Calculated properties

optB88-vdW//rev-vdW-DF2 run on the reaction Ru(Me-amd)2(CO)2* + O* → Ru(CH3NC(CH3)NCH2)(Me-amd)(CO)2* + OH* on Ru(0001), Me-amd: N,N'-dimethylacetamidinate (remark: this method puts whole depositions too far uphill) finished: reaction energy for separately adsorbed reactants and products = -0.81 eV
ωB97M-V//r2SCAN+rVV10 run on methylated amorphous SiO2 with 2.8 Si-CH3/nm² and 1.4 OH/nm² (model of SiOCH), reaction Ru(tmm)(CO)3 → Ru(tmm)(CO)2* + CO (Ru(tmm)(CO)3 = tricarbonyl(trimethylenemethane)ruthenium) at a full inhibitor layer of 1,3-dimethylimidazol-2-ylidene (bound by IMe + H* → C5H9N2*; 0.7 per nm²), 1.45 nm² cell (remark: not checked against measurements; one patch of a glass that a learned potential made; the slab may have a lower form) finished: energy of the adsorbed products relative to the separated reactants = 0.49 eV, reaction energy from the separated reactants to the separated products = 0.70 eV
optB88-vdW//r2SCAN+rVV10 run on bare Mo(110), reaction C7H5O* + H2 → benzaldehyde + H* at a full inhibitor layer of benzaldehyde (bound by benzaldehyde → C7H5O* + ½ H2; 2.0 per nm²), 1.54 nm² cell (remark: r2SCAN+rVV10 missed its lab check on layers' densities and losses) finished: energy of the adsorbed products relative to the separated reactants = -0.88 eV, reaction energy from the separated reactants to the separated products = 2.51 eV, E_des of the gaseous product = 3.39 eV
rev-vdW-DF2 run on the reaction NH2* → NH* + H* on Rh(211) (remark: not checked against measurements) finished: reaction energy for separately adsorbed reactants and products = 0.19 eV
HSE06-D3(BJ)//r2SCAN+rVV10 run on clean Si(001)-(2×1) apart from the reaction site, reaction SiH2* → SiH* + H* (decomposition of an adsorbed fragment; the group's H moves to a surface Si atom that is bonded to its site) bridging neighbouring atoms of two dimers in one row (Si and Si), 2.36 nm² cell (remark: not checked against measurements; the reference surface relaxed to a lower form) finished: ΔE_rxn = 0.22 eV, E_rxn to the product, at the best site located = -0.40 eV